Calculations on the initial uptake of (benzene)(1,3-cyclohexadiene)ruthenium with no inhibitor on bare Co(0001) versus amorphous SiO2 with 4.1 OH per nm² (precursor at 10 Pa) with transition-state theory on optB88-vdW//r2SCAN+rVV10 (no better than guessing on published processes) (remark: r2SCAN+rVV10 missed its lab check on sticking probabilities; first steps on ideal surfaces, not a film's selectivity; one patch of a glass that a learned potential made; the limits are for a further step that takes 1 s or no time; the slab has a lower form; this approach missed its lab check on selectivity; uptake on Co(0001) may be too high; uptake on SiO2 may be too low) yield a lower bound on log10(r_uptake on Co(0001) / r_uptake on SiO2) at 150 °C of 0.0, a lower bound on log10(r_uptake on Co(0001) / r_uptake on SiO2) at 250 °C of 0.6, a lower bound on log10(r_uptake on Co(0001) / r_uptake on SiO2) at 350 °C of 1.3, an upper bound for the uptake rate on Co(0001) relative to that on SiO2, as log10, at 150 °C of 1.1, an upper bound for the uptake rate on Co(0001) relative to that on SiO2, as log10, at 250 °C of 4.5 and an upper bound for the uptake rate on Co(0001) relative to that on SiO2, as log10, at 350 °C of 6.9.